Computed values

PW91 gives δ-HfN an energy of formation of -1.80 eV/atom. Experimentally, HfN (Fm-3m) has a formation enthalpy of -88.2 kcal/mol (B1, 298 K).

LDA (VWN) predicts that a sheet of ZrSe2 has a theoretical smallest direct gap of 1.023 eV.